Calculated properties

| Compound | Space group | Case | Theory | Remark | Result |
|---|---|---|---|---|---|
| ZrTiS3Se | P3m1 | Bi substituting for Se, 1 in 4 | DFT-LDA | - | electronic DOS in a window of about ±0.4 eV centered on the Fermi energy 0.435 states/eV per atom |
| WGeSi | Cm | neutral W monovacancy (next to 8 Ge and 2 Si), supercell size: 36 atoms | DFT (PBEsol) | - | electronic DOS in a window of about ±0.4 eV centered on the Fermi energy 0.193 states/eV per atom |
| Zr₅Al₂C₃ | C2/m | neutral C monovacancy (site 1 of 2), supercell size: 30 atoms | r2SCAN+D3(BJ)-ATM | - | electronic DOS in a window of about ±0.4 eV centered on the Fermi energy 0.380 states/eV per atom |
| Si13C3 | Pm | Sb substituting for Si (site 11 of 13), 7.69% Sb | GFN1-xTB (tight binding) | - | electronic DOS in a window of about ±0.4 eV centered on the Fermi energy 0.245 states/eV per atom |
| ordered Hf₀.₂₅Ti₀.₇₅Si₂ | C222 | - | vdW-DF-cx | - | electronic DOS in a window of about ±0.4 eV centered on the Fermi energy 0.363 states/eV per atom |
| ScTi₃N₄ | Pm3̄m | Al substituting for Ti, 1 out of 12 | DFT (PBE) | - | electronic DOS in a window of about ±0.4 eV centered on the Fermi energy 0.376 states/eV per atom |
| Au₃Bi₃In₂Sn | P3m1 | - | DFT-LDA | - | electronic DOS in a window of about ±0.4 eV centered on the Fermi energy 0.394 states/eV per atom |
| MoSi2-type Cr₂Al | - | Si substituting for Al, 11.1% Si-doped | LAK | - | electronic DOS in a window of about ±0.4 eV centered on the Fermi energy 0.666 states/eV per atom |
| NbReSi | P6̄2m | Hf substituting for Nb, 16.7% Hf-doped | AM05 | - | electronic DOS in a window of about ±0.4 eV centered on the Fermi energy 0.499 states/eV per atom |
| iron aluminate | Fd3̄m | Bi substituting for Fe, 1 out of 4 | DFT (PBEsol) | doubtful | electronic DOS in a window of about ±0.4 eV centered on the Fermi energy 0.336 states/eV per atom; spin polarization P close to the Fermi level -38.71 % |
| CoPtNi₂Si₄ | Pm | Ga substituting for Si (site 2 of 4), 25% Ga-doped | r2SCAN+rVV10 | - | electronic DOS in a window of about ±0.4 eV centered on the Fermi energy 0.335 states/eV per atom |
| Nb₆BC₃ | Amm2 | - | DFT (PBEsol) | - | electronic DOS in a window of about ±0.4 eV centered on the Fermi energy 0.400 states/eV per atom; ΔH_mix relative to Nb₃B₂ (P4/mbm) and Nb₃C₂ (P4/mbm) 14.60 meV/atom |
| WMoC | I-4m2 | - | DFT (PBE) | - | electronic DOS in a window of about ±0.4 eV centered on the Fermi energy 0.432 states/eV per atom |
| Mn3Ir2Al3 | P-6m2 | - | DFT (PBE) | - | electronic DOS in a window of about ±0.4 eV centered on the Fermi energy 0.549 states/eV per atom; maximum atom-resolved spin moment 3.306 μ_B |
| Ti₂CoNiSi₂ | Pmn2₁ | Hf substituting for Ti (site 2 of 2), 25% Hf-doped | DFT (PBE) | - | electronic DOS in a window of about ±0.4 eV centered on the Fermi energy 0.695 states/eV per atom |
| TlInBi₂ | Pmma | Mg substituting for In, 25% Mg-doped | r2SCAN meta-GGA | - | electronic DOS in a window of about ±0.4 eV centered on the Fermi energy 0.462 states/eV per atom |